formula	system	functional	remark	kinetic energy of the slab (at 67.5 fs) [eV]	kinetic energy of the slab (at 79.6 fs) [eV]	kinetic energy of the slab (at 96.1 fs) [eV]	kinetic energy of the slab (at 135.1 fs) [eV]	kinetic energy of the slab (at 297.1 fs) [eV]	kinetic energy of the slab (at 507.1 fs) [eV]
F-passivated 2×1 Si(100) surface with each dimer atom capped by a single F	one impact of a neutral 25 eV Xe atom, incident at 0° to the surface normal, trajectory 1.31 Å and 0.63 Å from two Si atoms at 2.5 Å and 3.9 Å below the top respectively, 0 K slab, depth zero at the host's highest atom and increasing inward	r2SCAN molecular dynamics	one trajectory, not a mean	1.69	1.42	2.62	5.19	5.66	4.69